Computed values

a-SiCN:H with 39 at.% H (modeled as Si₃₆N₂₂C₂₈H₅₄), reaction Si-CH3 + HF → Si-F + CH4 of one molecule with one Si-CH3 bond, at one 1.87 Å bond picked as typical, with the attacked Si bonded to 2 N and 2 C, and the leaving C to 3 H and 1 Si at angles of 107°, 111° and 115° to the bond | r2SCAN on r2SCAN+rVV10 geometries (remark: not checked against measurements; the glass is a bond-switching model) | ΔE(free molecule + empty glass → pre-reaction complex) 0.44 eV